Calculated properties

* o-HfO₂ (Pca2₁, no. 29), tungsten incorporated on the hafnium sublattice (W_Hf), charge 0, spin 1, about C1 symmetry, nucleus: Hf with 7 O at 2.04 to 2.25 Å, 3.51 Å from the atom with the most spin: HSE06 (remark: hardly checked against measurements for such a metal; the electron may be partly the host's own; the isotropic part lacks core polarization) principal ¹⁷⁷Hf hyperfine value (smallest in size) 5.13 MHz, principal ¹⁷⁷Hf hyperfine value (middle in size) 5.40 MHz, principal ¹⁷⁷Hf hyperfine value (largest in size) 6.28 MHz